Simulation summary

Compound; Symmetry; System; Theory; Remark; Result
Al₄CN₂O; I4̄2m; neutral C-site vacancy (V(C)), 40-atom cell, from the pure elements; HSE06 hybrid DFT; doubtful: it includes the strain energy of another functional's geometry; formation energy 4.13 eV
ordered In₀.₅Ga₀.₅Se; Pmm2; isolated sheet, 1 layer; r²SCAN+D3(BJ); -; cleavage energy 0.25 J/m²
La₂AuCu₂; P4/mbm; Cd at the Cu position (Cd(Cu)), 1 in 12; WC; doubtful: it includes the strain energy of another functional's geometry; substitution energy 0.26 eV
HfNi₄Au; F4̄3m; neutral Au antisite on the Ni site (Au(Ni)), 24-atom cell; DFT (PBEsol); -; density of states within about 0.4 eV of the Fermi level 0.671 states/eV per atom
Hf₂Mn₃Fe; -; slab cut parallel to the (101̄0) plane, about 12 Å thick (on the ordered crystal's own axes), with Co for the outermost Mn; r2SCAN meta-GGA; doubtful; magnetic moment 0.57 μB per atom
EuHg₃; P6₃/mmc; -; DFT (PBEsol); not the ground state; formation energy -0.50 eV per atom
HfTi₂MoN₄(112̄0) surface; P3̄m1; 5.9 Å film; HSE06 hybrid DFT; doubtful: the cells may differ in a second way, such as a distortion that only some of them made, so their differences needn't come from the stated change; density of states within about 0.2 eV of the Fermi level 0.287 states/eV per atom
Ti₃V₂C₅(010) surface; C2/m; 8.4 Å film; r²SCAN+rVV10; -; surface energy 1.81 J/m²
Ti₃Co₂Pd₂As₄; Pm; neutral As-site vacancy (V(As)) (next to 3 Co, 1 Pd and 4 Ti), 33-atom cell; r2SCAN meta-GGA; -; "mean outward shift of the defect site's first shell of neighbours -0.119 Å; largest shift of a host atom 0.463 Å"
InAl₂NAs₂; Cm; -; MS-PBEl; doubtful: it includes the strain energy of another functional's geometry; formation energy -0.38 eV per atom
TiCu₂Ga(110) surface; Fm3̄m; 8.4 Å film; HSE03; -; density of states within about 0.2 eV of the Fermi level 0.426 states/eV per atom
NbW₂Mo₃(100) surface; Cmmm; 9.0 Å film; mBEEF; -; work function 4.63 eV
monoclinic lanthanum tantalate(001) surface; -; 3.8 Å film; DFT (PBEsol); -; electron affinity 1.71 eV
Sc₂GeSe; P4/mmm; -; r2SCAN meta-GGA; -; "lattice constant a 3.890 Å; lattice constant c 5.474 Å; density 4.840 g/cm³; mean distance to the nearest neighbour 2.737 Å; mean distance from Sc to its 6 nearest neighbours 2.746 Å"
cubic perovskite SrFeO3; Pm-3m; Hf substituting for Fe, 1 in 7; r2SCAN meta-GGA; -; "density of states within about 0.4 eV of the Fermi level 0.133 states/eV per atom; spin polarisation near the Fermi level -6.35 %; net spin moment of the cell 23.81 μB; largest spin moment on one atom 3.273 μB"
Hf₂CN₄(112̄0) surface; P3̄m1; 8.8 Å film; HSE06 hybrid DFT; -; ionization energy 5.57 eV
Sr₄Cu₃Ga; Pmm2; -; r2SCAN meta-GGA; -; "lattice constant a 4.441 Å; lattice constant b 4.589 Å; lattice constant c 11.37 Å"
calcium peroxide(100) surface; Pna2₁; 3.5 Å film; HSE06 hybrid DFT; -; surface energy 0.89 J/m²
La₅Sn₃O; P6₃/mcm; C at the O position (C(O)), 1 in 4; HSE06 hybrid DFT; doubtful: it includes the strain energy of another functional's geometry; substitution energy 5.14 eV
Cs₂PtP₂; Cmcm; neutral interstitial He (Heᵢ), 30-atom cell, from the pure elements; HSE06 hybrid DFT; doubtful: it includes the strain energy of another functional's geometry; formation energy 0.37 eV
Cu₃SbSe₄; P4̄3m; neutral Cu-site vacancy (V(Cu)), 32-atom cell, from the pure elements; DFT (PBEsol); -; formation energy 0.66 eV
GaAl₃N₃Sb; P3m1; -; rVV10; -; volume 15.0 Å³ per atom
MgLaPd₂; R3̄m; -; HISS; -; "density of states within about 0.2 eV of the Fermi level 0.367 states/eV per atom; mean Fermi velocity 6.552 10⁵ m/s"
SiSSe; P2₁/c; -; HSE06+D3; -; volume 26.2 Å³ per atom